Calculated properties

| compound | system | method | new Ru–N bond length in the first product [Å] | first-product Mayer bond order for the newly created Ru–N bond | partial atomic charge (Hirshfeld) on Ru in product 1 [e] | r(Si–C) for the bond formed in the second product [Å] | Mayer's bond order for the new silicon-carbon bond in the second-listed product | Hirshfeld partial charge q(Si) in the second product [e] |
|---|---|---|---|---|---|---|---|---|
| the gas-phase reaction Ru(EtCp)(dmpd) + Si(NH2)4 → Ru(EtCp)(NH2) + Si(NH2)3(CH(C(CH2)(CH3))2) | second reactant: a molecular model of an amino group; surface modeled: silicon nitride; dmpd: 2,4-dimethylpentadienyl | ωB97X-D3(BJ) | 1.91 | 0.88 | 0.33 | 1.90 | 0.94 | 0.45 |